Computed values

Calculations on Zr5B4As2N2 (P-3m1) with r2SCAN meta-GGA yield a density ρ of 6.24 g cm⁻³, a decomposition energy ΔE_d (compound minus competing phases) of 217 meV atom⁻¹, a cohesion energy of 6.42 eV per atom and a total density of states (TDOS) at E_F of 0.26 per eV per atom.
Calculations on GaGeS2 (P-3m1) with r2SCAN+D4 yield a density ρ of 3.99 g cm⁻³ and a decomposition energy ΔE_d (compound minus competing phases) of 71 meV atom⁻¹.
Calculations on tetragonal perovskite KNbO3 with r2SCAN meta-GGA yield a density ρ of 4.60 g cm⁻³ and a cohesion energy of 5.94 eV per atom. When KNbO3 (Amm2) is measured, the density is 4.64 g/cm³ (298 K).
Calculations on InAsO4 (Cmcm) with r2SCAN meta-GGA yield a density ρ of 5.36 g cm⁻³, a decomposition energy ΔE_d (compound minus competing phases) of -80 meV atom⁻¹ and a cohesion energy of 4.37 eV per atom.
With r2SCAN meta-GGA, we obtain for Zr6Co5Bi6 (Pmm2) a density ρ of 9.91 g cm⁻³, a decomposition energy ΔE_d (compound minus competing phases) of 47 meV atom⁻¹, a cohesion energy of 4.58 eV per atom and a total density of states (TDOS) at E_F of 0.24 per eV per atom.
With r2SCAN meta-GGA, we obtain for SrNb2O4 (Pbcm) (no spin) a density ρ of 5.95 g cm⁻³ and a cohesion energy of 6.59 eV per atom.
With r2SCAN meta-GGA, we obtain for Hf2Co3Ga (P63/mmc) a density ρ of 11.70 g cm⁻³, a decomposition energy ΔE_d (compound minus competing phases) of 74 meV atom⁻¹, a cohesion energy of 5.32 eV per atom and a total density of states (TDOS) at E_F of 0.41 per eV per atom.
With r2SCAN+rVV10, we obtain for Sr8Bi3AsTe2 (C2) a density ρ of 5.61 g cm⁻³, a decomposition energy ΔE_d (compound minus competing phases) of 2 meV atom⁻¹ and a cohesion energy of 3.67 eV per atom.
Calculations on Mn4Al3Sn (P4/nmm) with r2SCAN meta-GGA yield a density ρ of 5.45 g cm⁻³, a decomposition energy ΔE_d (compound minus competing phases) of 166 meV atom⁻¹, a cohesion energy of 3.46 eV per atom and a total density of states (TDOS) at E_F of 0.65 per eV per atom.
With r2SCAN+rVV10, we obtain for AlTeF7 (C2/m) a density ρ of 3.43 g cm⁻³, a decomposition energy ΔE_d (compound minus competing phases) of 50 meV atom⁻¹ and a cohesion energy of 4.32 eV per atom.
Calculations on TaWSe4 (P-3m1) with rVV10 yield a density ρ of 8.52 g cm⁻³, a decomposition energy ΔE_d (compound minus competing phases) of 26 meV atom⁻¹ and a total density of states (TDOS) at E_F of 0.30 per eV per atom. Experimentally, W0.50Ta0.50Se2 (alloy, CdCl2 type, R-3m) has a density of 8.999 g/cm³ (powder, X-ray density).
Calculations on AgAlF6 (C2/m) with r2SCAN+rVV10 yield a density ρ of 3.41 g cm⁻³, a decomposition energy ΔE_d (compound minus competing phases) of 104 meV atom⁻¹ and a cohesion energy of 3.97 eV per atom.
With r2SCAN meta-GGA, we obtain for Ta3NbW2Re4 (I4/mmm) a density ρ of 18.00 g cm⁻³, a decomposition energy ΔE_d (compound minus competing phases) of 23 meV atom⁻¹, a cohesion energy of 7.99 eV per atom and a total density of states (TDOS) at E_F of 0.34 per eV per atom.
Calculations on MgPtSi (Pnma) with r2SCAN meta-GGA yield a density ρ of 8.56 g cm⁻³, a decomposition energy ΔE_d (compound minus competing phases) of 2 meV atom⁻¹, a cohesion energy of 4.79 eV per atom and a total density of states (TDOS) at E_F of 0.27 per eV per atom.
With r2SCAN meta-GGA, we obtain for MgZr2TiN4 (P42/mmc) a density ρ of 5.85 g cm⁻³, a decomposition energy ΔE_d (compound minus competing phases) of 39 meV atom⁻¹, a cohesion energy of 6.38 eV per atom and a total density of states (TDOS) at E_F of 0.21 per eV per atom.
With r2SCAN meta-GGA, we obtain for Ba3Mg2 (R-3) a density ρ of 3.05 g cm⁻³, a cohesion energy of 1.90 eV per atom and a total density of states (TDOS) at E_F of 0.97 per eV per atom.
Calculations on Ce6VO12 (R-3) with r2SCAN meta-GGA yield a density ρ of 6.51 g cm⁻³, a decomposition energy ΔE_d (compound minus competing phases) of 45 meV atom⁻¹, a cohesion energy of 6.87 eV per atom and a total density of states (TDOS) at E_F of 1.31 per eV per atom.
With r2SCAN+U, we obtain for Y3MoO6 (R-3) a density ρ of 5.35 g cm⁻³ and a decomposition energy ΔE_d (compound minus competing phases) of -6 meV atom⁻¹.
With r2SCAN meta-GGA, we obtain for Fe2ReSi (I4/mmm) a density ρ of 11.16 g cm⁻³, a cohesion energy of 5.31 eV per atom and a total density of states (TDOS) at E_F of 0.733 per eV per atom.
With r2SCAN meta-GGA, we obtain for Na3AlO3 (P-1) a density ρ of 2.58 g cm⁻³ and a cohesion energy of 4.41 eV per atom.
With r2SCAN meta-GGA, we obtain for Pt2B (P63/mmc) a density ρ of 17.36 g cm⁻³, a decomposition energy ΔE_d (compound minus competing phases) of 91 meV atom⁻¹, a cohesion energy of 6.04 eV per atom and a total density of states (TDOS) at E_F of 0.60 per eV per atom.
With r2SCAN+rVV10, we obtain for La4Sb3F3 (R-3m) a density ρ of 6.42 g cm⁻³ and a cohesion energy of 5.44 eV per atom.
With r2SCAN meta-GGA, we obtain for Ba3GaN3 (P63/m) a density ρ of 5.43 g cm⁻³, a decomposition energy ΔE_d (compound minus competing phases) of -18 meV atom⁻¹ and a cohesion energy of 4.03 eV per atom.
Calculations on Li5Mg2Cd2ZnTe5Br5 (Pmn21) with r2SCAN meta-GGA yield a density ρ of 3.94 g cm⁻³, a decomposition energy ΔE_d (compound minus competing phases) of 28 meV atom⁻¹ and a cohesion energy of 2.87 eV per atom.